Computed values

[DD-r2SCAN] α-quartz SiO2 (P3221), P on Si's site next to Sn on Si's site, net spin 0 μB at charge +1 and 1 μB at charge 0: ΔQ (+1/0) = 6.89 amu^½ Å, maximum displacement of any atom between the q = +1 and q = 0 geometries = 0.79 Å
[HSE06 on r2SCAN geometries] amorphous mixed oxide of indium, gallium and zinc in the atomic proportions 5:1:3, O atom (bonded to 1 Ga and 3 Zn; 2.57 Å from the defect) at interstitial H (charge -1; as H on metal; nearest metals Zn at 1.7 Å, In at 1.9 Å, Zn at 2.5 Å, Ga at 2.9 Å and In at 3.2 Å) (remark: such values missed their lab check; a learned potential made the glass; usually not the lowest form at this charge): ¹⁷O C_Q = 2.40 MHz
[DFT-r2SCAN] amorphous In-Zn oxide (In:Zn = 2:1), In atom (bonded to 5 O; to 6 O without the defect; 3.94 Å from the defect) at interstitial H (charge -1; as a hydroxyl; nearest metals In at 2.4 Å, In at 2.6 Å, Zn at 2.7 Å, Zn at 2.7 Å and In at 2.8 Å) (remark: not checked against measurements; a learned potential made the glass; it may ionize in a larger cell; metals trap two of the electrons, and in HSE06 such forms are almost never as stable as charge +1; without the cell's charged background, about 0.2 eV higher per unit of positive charge; with the core hole its sign may differ): initial-state contribution to the In 1s binding energy shift from the average over In atoms in the defect-free film = 0.59 eV, defect-induced initial-state shift in the In 1s binding energy of the same atom = 0.50 eV
[LC-ωPBE-D3(BJ)/SMD//B3LYP-D4] aqueous-phase scission of the Si-N linkage of the cluster Si(NH2)2(OH)-NHSiH3 (model for silicon nitride) by NH2OH, with O as the attacking atom, 3 further explicit waters, etchant at 1 mol/L, associative path (remark: this method missed its lab check; no saddle was found, so a constrained structure stands in for it): free-energy change at 25 °C on going from the separated reactants to the fourth transition state (in which Si–N breaks and H is transferred) = 49.8 kJ/mol
[HSE06-D3(BJ)//r2SCAN+rVV10] α-PdCl2(110), reaction Pd(hfac)* + Cl* + Hhfac(g) → Pd(hfac)2* + HCl(g) at a top Pd atom (originally bonded to 4 Cl), 1.55 nm² cell (remark: not checked against measurements; a state may be metastable): ligand uptake energy (negative = exothermic) = 0.80 eV
[DFT-HSE06] cubic Y2O3 (Ia-3, #206), Ca–vacancy complex (CaY–VO), charge 0, spin 1/2, on the Y site with 6 O at a mean 2.28 Å, about C1 symmetry: total spin population on the Ca atoms = 0.14 electrons, total spin population on the O atoms = 0.26 electrons, total spin population on the Y atoms = 0.60 electrons
[DFT-PBEsol] single Al adatom at an A step (with a square microfacet) of Pd(111) (remark: the same calculation in r2SCAN+rVV10 missed its lab check on metal adatoms; the adatom is metastable, as it's lower once it enters or rearranges the surface): E_ads(step foot) relative to the gas-phase atom (negative = exothermic) = -6.148 eV
[r2SCAN+rVV10] In/Pt(100), single adatom at a close-packed step (remark: this method missed its lab check on barriers; the program warned about an electronic state): diffusion barrier for hops on the terrace above the step = 0.619 eV, E_d for hopping along the lower side of the step edge = 0.420 eV, activation energy for hopping down over the step edge, starting at the upper edge = 0.700 eV, Ehrlich–Schwoebel barrier for hopping (step-descent saddle energy minus terrace saddle energy) = 0.204 eV, E_a for step descent by exchange (initial state at the upper step edge) = 0.891 eV, Ehrlich–Schwoebel barrier for exchange (step-descent saddle energy minus terrace saddle energy) = 0.395 eV
[transition-state theory with Eckart tunneling on ωB97M-V//ωB97X-D3(BJ)] gas-phase abstraction Cu(CH3NC(CH3)NCH3) + Cl → Cu(CH3NC(CH2)NCH3) + HCl, Me-amd: N,N'-dimethylacetamidinate (remark: not checked against measurements; the pair may be trapped as a complex): log10 of the reaction efficiency k/k_coll at 100 °C in the high-pressure limit = -1.2, log10 of the reaction efficiency k/k_coll at 200 °C in the high-pressure limit = -1.5, log10 of the reaction efficiency k/k_coll at 300 °C in the high-pressure limit = -1.7, log10 of the reaction efficiency k/k_coll at 400 °C in the high-pressure limit = -1.8
[r2SCAN-D4//ωB97X-D3(BJ)] gas-phase ligand-exchange reaction GeH4 + Al(CH3)2Cl → GeH3Cl + AlH(CH3)2 (remark: not checked against measurements): Δ_rH(298 K) = 111.0 kJ/mol
[HSE06 (partly with r2SCAN force constants) + T-matrix and Boltzmann transport] 4H-SiC, Li dopant on a C site (LiC), 4H polytype, quasi-cubic (k) C site, charge +1, Li relaxed off the site, like an interstitial beside a vacancy, no free-carrier scattering, 1e20 defects/cm³, averaged over directions (remark: the same calculation in r2SCAN missed its lab check on dopants that give free carriers; from a small supercell, whose images affect the defect strongly): phonon thermal conductivity at room temperature with the defect's mass mismatch but unchanged force constants = 465 W m⁻¹ K⁻¹
[harmonic transition-state theory on r2SCAN+rVV10//rev-vdW-DF2] the reaction AlH3(N(CH3)3)* → AlH3* + N(CH3)3* on Al-terminated Al3Ti(110) precovered with 3.6 N(CH3)2 per nm², 1.4 nm² cell (remark: the same calculation in rev-vdW-DF2 missed its lab check on clean surfaces' barriers; getting through the layer probably has a higher barrier; no saddle, as the path falls straight to the products; may be too fast, as any rise to the separated fragments isn't counted): common logarithm of the reaction probability per surface collision from the gas phase at 300 °C, layer blocking not included = 0.0
[DFT-HSE06] alpha-Al2O3 (R-3c), interstitial Ti, with the pure elements as reservoirs (remark: a lower state may be missing; a hybrid suits this metal reservoir poorly; not checked against measurements): defect formation energy at the valence band maximum (q = -2) = 24.75 eV, defect formation energy at the valence band maximum (q = -4) = 40.63 eV
[rev-vdW-DF2] HF on F/Rh(111) at an F precoverage of 9.9 atoms/nm², 1.01 nm² cell (remark: an adsorbed state may be short-lived): net QTAIM charge on the adsorbate = 0.06 e, change in surface work function after adsorption = -0.10 eV, highest harmonic vibrational frequency of the adsorbate = 1802 cm⁻¹
[DFT-r2SCAN] C on Si's site near the interface of nitrided SiO2 on the polar faces of 4H-SiC, 1.9 Å into the amorphous SiO2 from interface 2, the C face, (000-1), of 4H-SiC against nitrided SiO2, at a site bonded to 4 O, Fermi level at the VBM of 4H-SiC, against graphite and Si (remark: one site in one model; includes a wider rearrangement of the stack; its rebonding leaves an atom further out short of a bond; involves a charge that breaks a bond of the interface's own; not converged with the cell's size; not checked against measurements): ΔH_f (q = -1) = 7.77 eV, ΔH_f (q = -2) = 9.59 eV
[RPBE//rev-vdW-DF2] reaction Ti(N(CH3)2)Cl* → TiCl* + N(CH3)2* on Si/Ti-terminated C54-TiSi2(131) (axes a < b < c) (remark: the saddle has no imaginary mode on a rigid slab): E_TS − E_IS, with the adsorbed reactant as initial state = 1.21 eV
[ωB97M-V//ωB97X-D3(BJ)] gas-phase dissociative electron attachment e⁻ + SeH(OSiMe3) → SeH + OSiMe3⁻ (remark: not checked against measurements): thermodynamic energy threshold E_thr at 0 K = -0.26 eV
[LC-ωPBE-D3(BJ)/SMD//B3LYP-D4] reaction of the HF2⁻ anion with Si(OSiH3)F2–OSiH3 (model compound for SiO2) that cleaves the Si–O linkage in water, 6 further explicit waters, etchant at 1 mol/L, associative path (remark: this method missed its lab check; the change with temperature is unreliable): decadic logarithm of the Eyring–Polanyi rate per bond in s⁻¹ at 80 °C with etchant at 1 mol dm⁻³ = 5.7
[ωB97M-V//ωB97X-D3(BJ)] gas-phase dissociation CrCp(NH2) → Cr(NH2) + Cp (remark: not checked against measurements): bond dissociation energy at 0 K = 3.51 eV
[DFT-r2SCAN] rhombohedral TaLiO3 (R3c, #161), cleavage fracture along a (01-12) sheet of H_i defects, LiNbO3-type structure, 7.12 H per nm² or 2 per primitive cell of the plane, neutral cell, cut between atomic planes 1.03 Å apart, with Li outermost on one side and O on the other (remark: not checked against measurements; may depend on the slab's thickness): W_sep(with H) − W_sep(pure) per H atom for rigid cleavage = -0.91 eV
[DFT-HSE06] interstitial O near the interface of ZrO2/SiO2 on Si(001), 2.4 Å into the amorphous SiO2 from interface 3, the second interface of SiO2 with ZrO2, bonded to 2 Si at charge 0, bonded to 2 Si at charge -2 (remark: one site in one model; one charge is only metastable; the defect moves or rebonds away from this site; not converged with the cell's size; this method missed its lab check): E_t − E_v (-1/-2), Si = -1.29 eV, separation of the Si conduction-band bottom from the -1/-2 charge-state transition level, E_CBM − ε = 2.41 eV, trap energy E_T − E_V for the -1/-2 transition, with respect to the a-ZrO2 valence band = 2.01 eV, trap depth below the conduction band of amorphous ZrO2, -1/-2 transition = 3.05 eV, trap energy E_T − E_V for the -1/-2 transition, with respect to the a-SiO2 valence band = 2.53 eV, trap depth below the conduction band of amorphous SiO2, -1/-2 transition = 4.95 eV
[ωB97X-D3(BJ)] gas-phase oxidative-addition pathway from RuCl2(CO)2 + N2H4 to Ru(NH2)2Cl2(CO)2: internuclear distance R(N–N) of the broken bond in the product structure = 3.07 Å, Mayer bond index of the former N–N bond in the product = 0.17, interatomic distance of the shorter new Ru-N bond in the product = 1.85 Å, Mayer bond index of the shorter new Ru–N bond in the product = 1.23, Ru-N distance of the longer new bond in the product = 1.87 Å, Mayer bond order of the longer newly formed Ru-N bond in the product = 1.18
[r2SCAN+rVV10] freestanding AlN thin film with (100) surfaces and 8 cation layers derived from the Fm-3m rocksalt structure, 2×2 cell, with 2 H2O taken up on each face per 32 Å² cell (remark: not checked against measurements; it may have no barrier to the lower form; only metastable): average bond length in cation layer 1 from the surface (averaged over both surfaces) = 1.864 Å, average bond length in cation layer 2 from the surface (averaged over both surfaces) = 2.023 Å, average bond length in cation layer 3 from the surface (averaged over both surfaces) = 2.015 Å, average bond length in cation layer 4 from the surface (averaged over both surfaces) = 2.015 Å
[DFT-r2SCAN] beryllium interstitial in hydrogenated silicon nitride glass (SiN:H), 20 at.% hydrogen, charge 0, mean over cells (remark: the glass is a bond-switching model; the guest binds to a flaw of the glass in some cells): Bader atomic charge of Be at the migration starting point = 1.72 e, total magnetisation at the starting point of the migration path = 0.0 Bohr magnetons, closest-atom distance from Be at the starting site for migration = 1.57 Å, glass strain energy at the initial minimum of the migration path = 4.66 eV